At the PBEsol on HSE06 geometries level, Al on Si's site next to interstitial H in 4H-SiC (P63mc) (4H polytype, charge -1, spin 1/2, on the quasi-cubic site of Si, about Cs symmetry, nucleus: C with 4 Si at 1.88 to 1.91 Å, 2.3 Å from the atom with the most spin) (remark: this charge is never the stable one) shows a ¹³C Fermi contact term a of 16.0 MHz, a dipolar part of the ¹³C hyperfine interaction, (A∥ − A_iso)/2 of 3.39 MHz and a net unpaired spin inside the atomic Voronoi polyhedron of 0.033 electrons.